First-principles data

| crystal | space group | functional | shear modulus [GPa] | Young modulus [GPa] |
|---|---|---|---|---|
| Fe5TiO9 | Cc, #9 | r2SCAN meta-GGA | 82 | 217 |
| LaTcO5 | I41/amd | r2SCAN meta-GGA | 13 | 33 |
| AuSb2 | Pa-3 | r²SCAN+rVV10 | 31 | 83 |
| TaAu2 | P6/mmm | r²SCAN+rVV10 | 70 | 189 |
| In3Se4 | C2/m | r²SCAN+rVV10 | 29 | 73 |
| ReAsS | Pmn21 | r²SCAN+rVV10 | 135 | 322 |
| MgAl2Te4 | P-42m, #111 | r²SCAN+rVV10 | 17 | 45 |
| NaSr2SbS4 | Cm | r²SCAN+rVV10 | 21 | 54 |
| AgAuGaAlTe4 | I-4 | r²SCAN+rVV10 | 19 | 51 |
| Be16BC7 | P4/mmm | r2SCAN meta-GGA | 224 | 489 |
| Ca5In2P6 | Pbam, #55 | r2SCAN meta-GGA | 38 | 93 |
| Pt2TiO6 | Pnnm | r²SCAN+U | 105 | 274 |